Calculated properties

Cl-covered Si(001)-2×1, reaction P(SiH3)3(g) + Cl* → P(SiH3)2* + SiH3Cl(g) (exchange with a surface group; the two bonds swap partners) at a surface Si atom, 2.36 nm² cell | transition-state theory on HSE06-D3(BJ)//r²SCAN+rVV10 with a ωB97M-V cluster correction (remark: not checked against measurements) | log10 of the gas-surface reaction rate per available site (s⁻¹) at a reactant partial pressure of 1 Torr and 400 °C: -9.1 | log10 of the gas-surface reaction rate per available site (s⁻¹) at a reactant partial pressure of 1 Torr and 600 °C: -7.2 | log10 of the gas-surface reaction rate per available site (s⁻¹) at a reactant partial pressure of 1 Torr and 800 °C: -6.0 | log10 of the gas-surface reaction rate per available site (s⁻¹) at a reactant partial pressure of 1 Torr and 1000 °C: -5.2 | decadic logarithm of the unimolecular rate constant (s⁻¹) for reaction of the adsorbed complex at 400 °C: -0.8 | decadic logarithm of the unimolecular rate constant (s⁻¹) for reaction of the adsorbed complex at 600 °C: 1.5
amorphous SiO2 with a free OH coverage of 1.4 per nm², ligand transfer O* + POCl3 → O-POCl2* + Cl*, which hands Cl to a top Si atom (originally bonded to 4 O), 1.45 nm² cell | transition-state theory on ωB97M-V//r²SCAN+rVV10 with a CCSD(T) cluster correction (remark: not checked against measurements; a lower path may exist; one patch of a glass that a learned potential made; the site is in a strained three-membered ring; the surface is metastable, as it has a lower form) | base-10 logarithm of the forward rate per unoccupied site in s⁻¹, from the gas at 1 Torr, 150 °C: -20.6 | base-10 logarithm of the forward rate per unoccupied site in s⁻¹, from the gas at 1 Torr, 250 °C: -16.6 | base-10 logarithm of the forward rate per unoccupied site in s⁻¹, from the gas at 1 Torr, 350 °C: -13.9 | common logarithm of the elementary-step rate constant in s⁻¹ at 150 °C, referenced to the adsorbed state: -18.5 | common logarithm of the elementary-step rate constant in s⁻¹ at 250 °C, referenced to the adsorbed state: -12.7 | common logarithm of the elementary-step rate constant in s⁻¹ at 350 °C, referenced to the adsorbed state: -8.7
(2×1) Si0.5Ge0.5(100) with one chlorine atom chemisorbed on each atom of the surface dimers, etch step (*Ge)(*Si)GeCl2 + HCl(g) → (*Ge)GeCl3 + *SiH (HCl breaking the Ge-Si back bond; once the site has reacted with 1 HCl), at the Ge that starts bonded to Cl at 2.17, Cl at 2.18, Si at 2.41 and Ge at 2.45 Å, whose 2.41 Å bond breaks, 1.22 nm² cell | transition-state theory on rev-vdW-DF2//r²SCAN+rVV10 (remark: r2SCAN+rVV10 missed its lab check on barriers; a lower path may exist; includes the strain of a crowded layer; one random arrangement of the alloy) | log10 of the forward rate per vacant site (s⁻¹) from the gas at a reactant partial pressure of 1 Torr and 25 °C: -20.1 | log10 of the forward rate per vacant site (s⁻¹) from the gas at a reactant partial pressure of 1 Torr and 250 °C: -10.4 | log10 of the forward rate per vacant site (s⁻¹) from the gas at a reactant partial pressure of 1 Torr and 600 °C: -5.1 | decadic logarithm of the barrier-crossing rate constant in s⁻¹ from the adsorbed state at 25 °C: -13.9 | decadic logarithm of the barrier-crossing rate constant in s⁻¹ from the adsorbed state at 250 °C: -3.1
Ge(100)-(2×1):F with one F per dimer atom, etch step (*Ge)2(*GeF)GeF + HCl(g) → (*Ge)2GeClF + *GeHF (HCl breaking the Ge-Ge dimer bond), 1.28 nm² cell | transition-state theory on rev-vdW-DF2//r²SCAN+rVV10 (remark: r2SCAN+rVV10 missed its lab check on barriers) | log10 of the forward rate per vacant site (s⁻¹) from the gas at a reactant partial pressure of 1 Torr and 25 °C: -7.3 | log10 of the forward rate per vacant site (s⁻¹) from the gas at a reactant partial pressure of 1 Torr and 250 °C: -2.7 | log10 of the forward rate per vacant site (s⁻¹) from the gas at a reactant partial pressure of 1 Torr and 600 °C: -0.2 | decadic logarithm of the barrier-crossing rate constant in s⁻¹ from the adsorbed state at 25 °C: -2.1 | decadic logarithm of the barrier-crossing rate constant in s⁻¹ from the adsorbed state at 250 °C: 4.3 | decadic logarithm of the barrier-crossing rate constant in s⁻¹ from the adsorbed state at 600 °C: 7.7